the study of adsorption in HSE06 (starting from r2SCAN+rVV10's structures) predicts that the (01-12) surface of Cs2PbNb6Cl18 in R-3 has a CO adsorption energy (HSE06) of -0.07 eV.